r2SCAN+rVV10 run on amorphous SiO2 with an areal fluorine density of 4.1 atoms/nm², etch step (*O)3SiF + CF4(g) → (*O)2SiF2 + *OCF3 (CF4 breaking the Si-O back bond), cleavage of the 1.64 Å bond of the Si initially coordinated by F at 1.56 Å and O at 1.61, 1.62 and 1.64 Å, cell area 1.45 nm² (remark: one patch of a glass that a learned potential made; one site of one small amorphous model; the surface is metastable, as it has a lower form) finished: barrier ZPE correction (referenced to the adsorbed initial state) = -0.02 eV, zero-point correction to the barrier measured from the separated reactants = -0.01 eV, ZPE correction to E_ads (before reaction) = 0.02 eV, ZPE correction to ΔE_rxn (product relative to separated reactants) = 0.01 eV